Computed values

We ran r2SCAN+rVV10 on O6Sb2Ti in R3 and found that its calculated band gap is 2.68 eV.